Calculated properties

Within r2SCAN, RuCrV4 (#156) is found to have a bulk modulus B_0 of 238 GPa.
α-germanium(IV) nitride was studied in HSE06, where its calculated direct band gap equals 3.85 eV and its calculated band gap with SOC equals 3.80 eV.
Within evGW0, Sb2AsS2 (#12) is found to have a calculated energy gap of 0.70 eV.
Within r2SCAN, a Ni_{i} center in Nb5ZrC6 (#12) is found to have a change in total cell magnetisation on addition of one nickel atom of 0.00 μB.
Within r2SCAN+rVV10, Sc3GeTe2 (Fddd) is found to have a net spin moment of 0.00 μB/atom.
InBi3S6 (#11) was studied in HSE06, where its calculated direct band gap equals 1.89 eV and its calculated band gap with SOC equals 1.36 eV.
The (11-26) surface of LiNbO3-type PbZnO3 (R3c) was studied in r2SCAN+rVV10, where its surface energy equals 1.33 J/m^2.
Within r2SCAN+rVV10, AgBiBr4 (P2/c) is found to have a volume per atom of 31.0 Å^3/atom.
Within r2SCAN, orthorhombic perovskite NbSrO3 is found to have a calculated energy gap of 0.00 eV.
GaNi4Fe3 (#139) was studied in r2SCAN, from the Fermi surface, where its ⟨ħω_p⟩ equals 5.99 eV.
Co on Si's site in Ag2CdSiSe3S (Cm) was studied in the study of a defect (r2SCAN+rVV10, against HSE06's band edges), where its defect formation energy at mid-gap under the most favorable growth conditions equals 1.08 eV and its E_form (lowest-energy defect site, midgap E_F, growth conditions favouring the defect) equals 1.08 eV.
Within DD-RSH-CAM with spin-orbit coupling, Ba2NF (#166) is found to have a calculated energy gap of 2.59 eV.
Ti5Ge (Cmmm) was studied in r2SCAN, where its volume per atom equals 16.6 Å^3/atom.
Within r2SCAN+rVV10, ZrTbSb (#139) is found to have a volume per atom of 25.1 Å^3/atom.
Rb2CsSiF7 (#127) was studied in HSE06, where its calculated direct band gap equals 7.80 eV.
Within PET-MAD, on structures that it relaxed and DFT didn't, the (100) surface of Co3HfSi2 (#12) (remark: on the second side of (100), O next to Hf, H to Co and Hf) is found to have a MLIP activation barrier E_a for dissociation of adsorbed H2O at MLIP-optimized geometries of 0.39 eV and a H2O dissociation TS energy from a machine-learning potential on structures it optimized of -0.653 eV.
Within band alignment in G0W0 (on r2SCAN's bands), the (100) surface of Pb3SnTe4 (Pm-3m) is found to have a G₀W₀ ionisation potential (IP) of 4.42 eV and an EA (G0W0, most stable surface) of 4.00 eV.
Within r2SCAN, K2CoO4 (Pnma) is found to have a maximum local moment m_max of 1.54 μB, a μ_0M_s of 0.00 T and an energy by which FM order is favored over the best competing order of -16.9 meV per magnetic atom.
NdHBr2 (P63/mmc) was studied in r2SCAN+rVV10, where its crystallographic density D_x equals 5.28 g/cm³ and its formation energy ΔE_cp relative to the most competing phases equals -57 meV per atom.
Within r2SCAN+rVV10, Ga4GeSb2Te (I-4) is found to have a calculated energy gap of 0.64 eV.
In experiments on PbS (Fm-3m), the density is 7.58 g/cm³ (galena, 298 K, approximate). galena (PbS) (Fm-3m) was studied in vdW-DF3-opt2, where its crystallographic density D_x equals 7.53 g/cm³ and its formation energy ΔE_cp relative to the most competing phases equals -314 meV per atom.
AlCdMg14 (#187) was studied in r2SCAN, where its elongation of the equilibrium crystal shape equals 1, its ECS flatness equals 1.13, its area fraction of the dominant facet family in the Wulff shape equals 45 %, its average surface energy of the equilibrium crystal shape equals 0.67 J/m^2, its formation energy E_f of 5 nm NPs equals 0.111 eV atom⁻¹ and its equilibrium crystal shape (ECS) sphericity Ψ equals 0.93.
Within r2SCAN+U+rVV10, NiSnB2O6 (#148) is found to have a formation energy from the elements of -2.20 eV atom⁻¹.
Within RPA, on RPBE's structures, the (010) surface of PtRh4Ca2B4 (#69) is found to have a CO adsorption energy (RPA) of -1.94 eV.
Within r2SCAN, NiCaSi2 (#63) is found to have a net spin moment of 0.00 μB/atom.
Within HSEsol, SnTl3K3O8 (#166) is found to have a formation energy from the elements of -1.21 eV atom⁻¹.
Ir2Hf (#141) was studied in PBEsol, where its modulus of rigidity (G) equals 129 GPa and its Young's modulus (Y) equals 334 GPa.
Within r2SCAN, Mn4Sc3Ge4 (#71) is found to have a lowest formation energy of an A_B + B_A antisite defect pair of 1.98 eV.
Ga3Ti2Zr3 (#193) was studied in r2SCAN+rVV10, where its formation energy from the elements equals -0.60 eV atom⁻¹.
Ga7Rb (#166) was studied in r2SCAN, where its net spin moment equals 0.00 μB/atom.
Within HSE06, Zr16BiLu15O56 (#5) is found to have a calculated energy gap of 4.97 eV.
Th4N3 (#139) was studied in r2SCAN, where its crystallographic density D_x equals 11.83 g/cm³, its formation energy ΔE_cp relative to the most competing phases equals 70 meV per atom, its cohesive energy equals 6.84 eV atom⁻¹ and its D(E_F) equals 0.73 per eV per atom.